Calculated properties

Within DFT-PBEsol, a single Ni adatom on the V(110) surface is found to have a distance to the nearest V atom (at its lowest site) of 2.28 Å, a height above the clean surface's outermost atom (at its lowest site) of 1.70 Å, a Bader charge (at its lowest site) of -0.59 e and a magnitude of its Hirshfeld spin moment (at its lowest site) of 0.00 μB.